Calculated properties

GaO$_{3}$Sc (space group #161), +0.8% uniaxial strain along [11-20]
functional: PET-OMAD-S (machine-learned potential)
strain-induced change in total energy: 0.446 meV atom⁻¹
axial stress under uniaxial loading (tensile positive): 1.682 GPa

geikielite (MgTiO3) (space group R-3), +2% biaxial strain in the (0001) plane, other dimensions held
functional: rigid-ion Morse (force field)
strain-induced change in total energy: 11.39 meV atom⁻¹
average in-plane stress (σ$_{xx}$ + σ$_{yy}$)/2 (tensile > 0): 8.253 GPa

c-BN, -1.5% biaxial strain in the (111) plane
functional: CHGNet 0.3.0 (machine-learned potential)
strain-induced change in total energy: 6.412 meV atom⁻¹
average in-plane stress (σ$_{xx}$ + σ$_{yy}$)/2 (tensile > 0): -12.54 GPa

GeSe$_{8}$V$_{3}$, atomically thin sheet, +4.8% biaxial strain in its plane
functional: PET-OMat-S (machine-learned potential)
strain-induced change in total energy: 32.55 meV atom⁻¹
average in-plane stress (tensile positive): 2.739 N/m

In$_{4}$S$_{2}$SeTe (space group #156), +0.5% biaxial strain in the (0001) plane
functional: PBE+D3(BJ)
strain-induced change in total energy: 0.310 meV atom⁻¹
average in-plane stress (σ$_{xx}$ + σ$_{yy}$)/2 (tensile > 0): 0.351 GPa

Ge$_{2}$IrNi (space group #31), +1% biaxial strain in the (001) plane, other dimensions held
functional: PET-OMat-S (machine-learned potential)
strain-induced change in total energy: 3.426 meV atom⁻¹
average in-plane stress (σ$_{xx}$ + σ$_{yy}$)/2 (tensile > 0): 3.584 GPa

Cl$_{3}$Cs$_{2}$I$_{3}$Ni$_{2}$ (space group #8), +1% uniaxial strain along [001]
functional: CHGNet 0.3.0+D3(BJ) (machine-learned potential)
remark: doubtful
strain-induced change in total energy: 0.239 meV atom⁻¹
axial stress under uniaxial loading (tensile positive): 0.241 GPa

S$_{3}$Se$_{3}$Zr$_{2}$, atomically thin sheet, +2% biaxial strain in its plane
functional: PET-MAD-S 1.6 (machine-learned potential)
strain-induced change in total energy: 6.343 meV atom⁻¹
average in-plane stress (tensile positive): 1.956 N/m

AgAl$_{6}$AuHf$_{4}$ (space group #12), -2% biaxial strain in the (001) plane
functional: DFT (PBEsol)
remark: doubtful
strain-induced change in total energy: 13.15 meV atom⁻¹

SSe$_{2}$TeZn$_{4}$ (space group #82), +0.75% uniaxial strain along [100]
functional: PET-OMAD-S (machine-learned potential)
strain-induced change in total energy: 0.182 meV atom⁻¹
axial stress under uniaxial loading (tensile positive): 0.350 GPa

Au$_{2}$CuSn$_{3}$ (space group #12), +2% uniaxial strain along [010], other dimensions held
functional: DFT (PBEsol)
remark: doubtful
strain-induced change in total energy: 2.495 meV atom⁻¹

In$_{2}$N$_{3}$Y (space group #71), -0.8% biaxial strain in the (001) plane
functional: DFT (PBE)
strain-induced change in total energy: 2.075 meV atom⁻¹
average in-plane stress (σ$_{xx}$ + σ$_{yy}$)/2 (tensile > 0): -2.748 GPa

CrF$_{12}$K$_{4}$Pt (space group #166), +0.5% biaxial strain in the (0001) plane
functional: MACE-MPA-0 (machine-learned potential)
strain-induced change in total energy: 0.067 meV atom⁻¹
average in-plane stress (σ$_{xx}$ + σ$_{yy}$)/2 (tensile > 0): 0.114 GPa

AgBr$_{2}$Cu (space group #160), -3% uniaxial strain along [0001]
functional: GFN1-xTB (tight binding)
strain-induced change in total energy: 2.788 meV atom⁻¹
axial stress under uniaxial loading (tensile positive): -1.042 GPa

Mo$_{3}$Ta$_{2}$W (space group #38), +6.75% shear strain between [001] and [100]
functional: SevenNet-l3i5 (machine-learned potential)
strain-induced change in total energy: 13.11 meV atom⁻¹
shear stress component: 3.840 GPa

monoclinic AlNbO$_{4}$, +2.4% uniaxial strain along [100]
functional: MACE-MPA-0 (machine-learned potential)
strain-induced change in total energy: 3.805 meV atom⁻¹
axial stress under uniaxial loading (tensile positive): 4.068 GPa

BiS$_{3}$Sb$_{3}$Te$_{3}$ (space group #160), -3% uniaxial strain along [100]
functional: PET-OMat-S+D3(BJ) (machine-learned potential)
strain-induced change in total energy: 3.305 meV atom⁻¹
axial stress under uniaxial loading (tensile positive): -1.216 GPa

AgInSSe (space group #24), -1% biaxial strain in the (010) plane
functional: DFT (PBE)
strain-induced change in total energy: 0.719 meV atom⁻¹
average in-plane stress (σ$_{xx}$ + σ$_{yy}$)/2 (tensile > 0): -0.409 GPa

Ti2TaNi2PdGe3 (space group Amm2), +1.5% biaxial strain in the (001) plane, other dimensions held
functional: SevenNet-l3i5 (machine-learned potential)
strain-induced change in total energy: 7.026 meV atom⁻¹
average in-plane stress (σ$_{xx}$ + σ$_{yy}$)/2 (tensile > 0): 4.915 GPa

Mg$_{3}$O$_{4}$Zn (space group #44), -1% uniaxial strain along [100]
functional: MACE-MPA-0 (machine-learned potential)
strain-induced change in total energy: 0.294 meV atom⁻¹
axial stress under uniaxial loading (tensile positive): -0.842 GPa

moschelite (HgI) (space group #139), +0.75% uniaxial strain along [100]
functional: DFT-LDA
strain-induced change in total energy: 0.022 meV atom⁻¹
axial stress under uniaxial loading (tensile positive): 0.036 GPa

NiSi$_{4}$Ti$_{3}$ (space group #6), +1.5% biaxial strain in the (001) plane
functional: PET-MAD-S 1.6 (machine-learned potential)
strain-induced change in total energy: 4.119 meV atom⁻¹
average in-plane stress (σ$_{xx}$ + σ$_{yy}$)/2 (tensile > 0): 2.902 GPa

GeMg$_{2}$N$_{4}$Si (space group #7), +0.75% biaxial strain in the (010) plane
functional: MACE-MPA-0 (machine-learned potential)
strain-induced change in total energy: 1.266 meV atom⁻¹
average in-plane stress (σ$_{xx}$ + σ$_{yy}$)/2 (tensile > 0): 2.334 GPa

Na$_{2}$NbO$_{6}$Ta (space group #146), +1.5% biaxial strain in the (0001) plane
functional: DFT (PBE)
strain-induced change in total energy: 3.903 meV atom⁻¹
average in-plane stress (σ$_{xx}$ + σ$_{yy}$)/2 (tensile > 0): 3.268 GPa

SSe$_{3}$W$_{2}$, atomically thin sheet, +2% biaxial strain in its plane
functional: r2SCAN+rVV10
strain-induced change in total energy: 12.19 meV atom⁻¹
average in-plane stress (tensile positive): 3.098 N/m

AgIn (space group #12), -1.5% biaxial strain in the (001) plane
functional: r2SCAN meta-GGA
remark: doubtful
strain-induced change in total energy: 2.825 meV atom⁻¹

AlAs$_{4}$GaIn$_{2}$ (space group #25), -2.4% biaxial strain in the (100) plane
functional: PET-MAD-S 1.6 (machine-learned potential)
strain-induced change in total energy: 11.50 meV atom⁻¹
average in-plane stress (σ$_{xx}$ + σ$_{yy}$)/2 (tensile > 0): -3.089 GPa

LiScF4 (space group R-3m), +4.5% shear strain between [0001] and [1-100]
functional: DFT (PBE)
strain-induced change in total energy: 2.499 meV atom⁻¹
shear stress component: 1.587 GPa

HfO$_{8}$Ti$_{3}$ (space group #65), +3% biaxial strain in the (100) plane
functional: SevenNet-l3i5+D3(BJ) (machine-learned potential)
strain-induced change in total energy: 31.55 meV atom⁻¹
average in-plane stress (σ$_{xx}$ + σ$_{yy}$)/2 (tensile > 0): 14.38 GPa

ZrTi3O8 (space group C222), +1.2% biaxial strain in the (100) plane
functional: DFT (PBEsol)
strain-induced change in total energy: 2.001 meV atom⁻¹
average in-plane stress (σ$_{xx}$ + σ$_{yy}$)/2 (tensile > 0): 2.400 GPa

LuNaS$_{2}$ (space group #166), +4.5% uniaxial strain along [1-100], other dimensions held
functional: PET-MAD-S 1.6+D3(BJ) (machine-learned potential)
strain-induced change in total energy: 15.46 meV atom⁻¹
axial stress under uniaxial loading (tensile positive): 5.054 GPa

Ti3GeO8 (space group Cmmm), -2.4% biaxial strain in the (010) plane
functional: rigid-ion Morse (force field)
strain-induced change in total energy: 22.07 meV atom⁻¹
average in-plane stress (σ$_{xx}$ + σ$_{yy}$)/2 (tensile > 0): -15.12 GPa